First-principles data

At the GFN1-xTB (tight binding) level, Ga6Al2PAs7 (No. 156) (remark: without LO-TO splitting) shows a highest Γ-point phonon frequency of 398 cm^-1.